DFT results

Li₂AuCl in #225 was studied in rSCAN, where its E_form equals -0.86 eV atom⁻¹.
Within r2SCAN, MgZrGa₆ in #123 is found to have an E_form of -0.25 eV atom⁻¹.
Within BLYP, PbVO₂H in #123 (remark: not the ground state) is found to have an E_form of -1.29 eV atom⁻¹.
Within rMS-RPBEl, SrIn₅ in #216 (remark: doubtful: it includes the strain energy of another functional's geometry) is found to have an E_form of -0.20 eV atom⁻¹.
Mg₂Cd₂Se₃S in #1 was studied in r2SCAN, where its E_form equals -1.09 eV atom⁻¹.
Within PBEsol, RuW2C2N in Amm2 is found to have an E_form of -0.09 eV atom⁻¹.
Within MACE-MPA-0+D3(BJ) (machine-learned potential), AgHg2InSe4 in I-42m is found to have an E_form of -0.29 eV atom⁻¹.
CaRhNiSn₂ in #119 was studied in PBEsol, where its E_form equals -0.45 eV atom⁻¹.
AgNi₇ in #123 was studied in r2SCAN, where its E_form equals 0.11 eV atom⁻¹.
Zn₂Pb₂AsP₂Sb in #5 was studied in PBEsol, where its E_form equals 0.06 eV atom⁻¹.
TiNiCoAl in #216 was studied in SCAN (remark: doubtful: a missing or small moment may come from starting with too little spin, or none), where its E_form equals -0.65 eV atom⁻¹.
Within r²SCAN-L, o-MAX TiMo₂AlC₂ (remark: doubtful: it includes the strain energy of another functional's geometry) is found to have an E_form of -0.54 eV atom⁻¹.
PtPbBiO₆ in #149 was studied in optB88-vdW, where its E_form equals -1.01 eV atom⁻¹.
Within HSE06, Zr2WIn in P4/mmm is found to have an E_form of -0.18 eV atom⁻¹.
Ti2Au2InGa3 in Fmmm was studied in PBEsol, where its E_form equals -0.39 eV atom⁻¹.
WVS₂Se₂ in #187 was studied in HSE06+D3(BJ), where its E_form equals -0.92 eV atom⁻¹.